{"formula": "aqueous cleavage of the Ge-O bond of Ge(OH)3-OSiH3 (a cluster model of SiGe's oxide) by NH2OH (by its O)", "case": "with 3 extra explicit water molecules and 1 M etchant, via an associative route", "xc": "PBE0-D3(BJ)/SMD//B3LYP-D4", "remark": "this method missed its lab check", "ΔG‡(25 °C, largest rise from reactants or any earlier minimum) [kJ mol⁻¹]": 58.5, "log10 of the pseudo-first-order Eyring rate constant per bond in s⁻¹ at 25 °C and 1 mol/L etchant": 2.6}
{"formula": "PbSnO3 with the ilmenite structure", "case": "fully relaxed, space group R-3", "xc": "r²SCAN+rVV10", "remark": "not checked against measurements; the ilmenite-type cell's phonons weren't tested", "shortest unit-cell edge [angstrom]": 5.443, "median of the lattice constants a, b and c [angstrom]": 5.443, "longest cell parameter [angstrom]": 19.169, "V/f.u. [Å3]": 81.96, "max. displacement from ideal site [angstrom]": 0.41}
{"formula": "polar orthorhombic zirconia", "case": "As(O) center, lattice site of multiplicity 4 and Wyckoff letter a, bonded to 3 Zr and 1 O, bond lengths averaging 2.23 Å", "xc": "r²SCAN", "net atomic charge of As from Bader analysis, defect charge state +5 [e]": 1.71, "net atomic charge of As from Bader analysis, defect charge state +3 [e]": 0.59, "net atomic charge of As from Bader analysis, defect charge state +1 [e]": -0.32, "net atomic charge of As from Bader analysis, defect charge state 0 [e]": -0.82, "net atomic charge of As from Bader analysis, defect charge state -1 [e]": -1.21}
{"formula": "disordered RuO2 layer on Ru(0001), with 3.8 OH per nm² (a model of ruthenium's native oxide) versus methylated amorphous SiO2 (a model of SiOCH), with 2.8 Si-CH3 and 1.4 OH per nm²", "case": "initial uptake of tricarbonyl(trimethylenemethane)ruthenium after the inhibitor bis(dimethylamino)dimethylsilane (100 Pa; a layer with a one-molecule gap in each cell wherever it stays, which leaves SiOCH with none), precursor partial pressure 10 Pa", "xc": "transition-state theory on optB88-vdW//r²SCAN+rVV10 (no better than guessing on published processes)", "remark": "r2SCAN+rVV10 missed its lab check on sticking probabilities; first steps on ideal surfaces, not a film's selectivity; one patch of a glass that a learned potential made; the limits are for a further step that takes 1 s or no time; the slab may have a lower form; this approach missed its lab check on selectivity; uptake on SiOCH may be too low; uptake on oxidised Ru is rough", "lower-bound log₁₀ uptake-rate ratio, oxidised Ru/SiOCH, at 150 °C": 2.1, "lower-bound log₁₀ uptake-rate ratio, oxidised Ru/SiOCH, at 250 °C": -0.9, "lower-bound log₁₀ uptake-rate ratio, oxidised Ru/SiOCH, at 350 °C": -3.0, "upper limit of log10 of the uptake rate on oxidized Ru over that on SiOCH at 150 °C": 3.9, "upper limit of log10 of the uptake rate on oxidized Ru over that on SiOCH at 250 °C": 4.6, "upper limit of log10 of the uptake rate on oxidized Ru over that on SiOCH at 350 °C": 5.9}
{"formula": "an isolated pair of neutral Mg and Si atoms", "case": "lowest electronic state found, classical scattering by the repulsive part of the potential, by centre-of-mass energy", "xc": "scalar-relativistic ωB97M-V", "remark": "not checked against measurements", "diffusion cross-section Q⁽¹⁾ at E = 100 eV [Å²]": 2.55, "diffusion cross-section Q⁽¹⁾ at E = 300 eV [Å²]": 1.38, "diffusion cross-section Q⁽¹⁾ at E = 1000 eV [Å²]": 0.604, "diffusion cross-section Q⁽¹⁾ at E = 3000 eV [Å²]": 0.238}
{"formula": "Ruddlesden-Popper Sr4Ti3O10 with 1 Zr for Ti in 2 formula units", "case": "stress-free, space group C2/m, the ideal Ruddlesden-Popper cell's axes a ≤ b", "xc": "PBEsol", "remark": "the same calculation in PBEsol on the r2SCAN+rVV10 structure missed its lab check", "optical relative permittivity parallel to a": 5.48, "high-frequency relative permittivity ε_∞ in the b direction": 5.48, "c-axis electronic dielectric constant": 5.32}
{"formula": "4H-silicon carbide", "sg": "P63mc", "case": "P(Si)-H(i) pair, at a hexagonal (h) Si lattice site, total spin moment 0 μB in the +2 charge state and 1 μB in the +1 charge state, a metastable rather than ground state in the +2 charge state", "xc": "HISS", "remark": "one charge is never the lowest (negative U); the pair isn't bound at some charges; such values missed their lab check", "Franck–Condon relaxation energy in charge state +2 after a vertical transition from charge state +1 [eV]": 1.54}
{"formula": "the fcc Cu(111) / bcc W(110) junction", "case": "listed from the bottom up, matched at 9:7 surface cells, strained by up to 1.3%, each crystal's close-packed rows turned from the last one's by 7°", "xc": "r²SCAN", "remark": "this method missed its lab check; an idealized interface", "work of adhesion between the lower Cu and the upper W [J/m^2]": 3.84}
{"formula": "HfO2/SiO2 on Si(001) (model 2)", "case": "O atom (bonded to 1 Si at 1.62 Å and 3 Hf at 2.19 to 2.79 Å; 1.9 Å into the amorphous HfO2 from the SiO2/HfO2 interface nearest the channel's upper face) in a stack", "xc": "r²SCAN ΔSCF on HSE06 geometries", "remark": "atoms' shifts narrowly missed their lab check; one small model of the interface; a final state kept from drawing electrons into an empty level; includes this model's interface dipole", "ΔBE(O 1s) vs. the interior mean of the a-SiO2 on the channel's top surface [eV]": -0.73}
{"formula": "H-covered In0.5Ga0.5P(001)-2×2", "case": "band of the bend of PH bonded to Ga, In and P (the lower in wavenumber of 2 such; one mode per cell) at the reacting site before the step PH3(g) + H* → PH2* + H2(g) (at a surface P atom; with one H on each dimer), slab model with a cell area of 1.3 nm²", "xc": "rev-vdW-DF2", "remark": "not checked against measurements", "per-cell infrared absorption intensity for light polarized normal to the surface [km/mol]": 0.0}
{"formula": "a free-standing (001) film of 6 cation layers cut from polar orthorhombic (Pca21) HfO2", "case": "polar axis c, with 2 × (O replaced by 2 F) on each face per 26 Å² cell, faces named by its polarization as cut", "xc": "r²SCAN+rVV10", "remark": "not checked against measurements; the film left that phase as it relaxed, and what it became depends on the search", "⟨d_M–F⟩ for μ_2-F at the negative polar surface [angstrom]": 2.10, "mean atoms-in-molecules (AIM) charge per F atom bonded to 2 cations at the negative (P−) polar face [e]": -0.74, "⟨d_M–O⟩ for μ_3-O at the negative polar surface [angstrom]": 2.06, "mean atoms-in-molecules (AIM) charge per O atom bonded to 3 cations at the negative (P−) polar face [e]": -1.28}
{"formula": "cleavage of the CrO2I–I bond in gas-phase CrO2I2", "xc": "r²SCAN-D4//ωB97X-D3(BJ)", "remark": "not checked against measurements; the double hybrid and the other functionals disagree", "BDE(0 K) [eV]": 2.21}
{"formula": "clean Si(001)-2×1 with +3.0% in-plane biaxial strain", "case": "reaction N (adatom) + Si (top layer) → N (top layer) + Si (adatom) (an adatom's exchange into the top layer), 2.51 nm² simulation cell", "xc": "transition-state theory on rev-vdW-DF2//r²SCAN+rVV10", "remark": "not checked against measurements; a bare dimer is flat rather than buckled in some state; its electronic state is in doubt; on this stretched face a flat dimer may be lower", "log10[k(400 °C)/s⁻¹]": 4.9, "log10[k(600 °C)/s⁻¹]": 6.7, "log10[k(800 °C)/s⁻¹]": 7.9, "log10[k(1000 °C)/s⁻¹]": 8.7}
{"formula": "α-gallium nitride", "case": "Sb(N) center, total spin moment of 1 μB in the +1 charge state and 0 μB in the 0 charge state", "xc": "HSE06 + one-dimensional multiphonon theory", "remark": "from an extrapolated curve; such values missed their lab check badly, and real capture can be far faster", "hole capture cross section by direct multiphonon emission at room temperature for the defect in charge state 0 [cm²]": 1.1e-15, "hole capture cross section by direct multiphonon emission at 150 K for the defect in charge state 0 [cm²]": 9.2e-16, "hole capture cross section by direct multiphonon emission at 450 K for the defect in charge state 0 [cm²]": 1.4e-15, "nonradiative hole capture coefficient at room temperature, direct multiphonon emission, for a centre initially in charge state 0 [cm³/s]": 1.1e-08, "thermal activation energy of σ_p near 300 K, hole capture by the defect in charge state 0 [eV]": 0.01}
{"formula": "Bi adatom defect on a suspended 1T-ZrS2 monolayer", "xc": "r²SCAN+rVV10", "remark": "not checked against measurements", "binding energy of the free neutral atom to the sheet (positive if bound) [eV]": 0.67}
{"formula": "amorphous Si3N4 surface with 4.3 NH2 and 4.3 NH groups per nm²", "case": "O atom (in C2F3O2; bonded to C, and to Si of the surface) of reacted CF3COOH (split into C2F3O2 (on Si) and H (on N)), surface coverage 0.86 nm⁻²", "xc": "r²SCAN+rVV10", "remark": "one small patch, and a learned potential made the glass; the surface is metastable, as it has a lower form; other products may be lower", "bond distance R(O–C) [angstrom]": 1.31, "interatomic distance of the O-Si bond (adsorbate to substrate) [angstrom]": 1.73, "vertical offset Δz from the highest non-H atom of the pre-adsorption surface [angstrom]": 0.0}